Simulation summary

## H3O⁺-assisted cleavage of the Si–O bond by HF in water for the Si(OSiH3)2F-OSiH3 cluster model of SiO2, associative reaction path, 1 M etchant as a preformed complex, 3 added explicit waters
PBE0-D3(BJ)/SMD//B3LYP-D4 results
remark: this method missed its lab check; in ωB97M-V/SMD it lies below a neighboring minimum, so is no barrier from that side
TS2 free energy referenced to the free reactants (H-transfer step, T = 25 °C): 58.7 kJ/mol

## the reaction Mo(CH2CHCH2)Cp(CO)2* → Mo(CH2CHCH2)Cp(CO)* + CO* on Mo(321) precovered with 6.6 CO per nm², 1.67 nm² cell
rev-vdW-DF2 results
remark: the saddle has no imaginary mode on a rigid slab; the saddle is mainly another motion than the bond's breaking
stretched Mo-C bond length in the TS geometry (bond breaking): 3.20 Å
q_Bader(ads) at the TS: -2.81 e
zero-point energy correction to the forward activation energy: 0.01 eV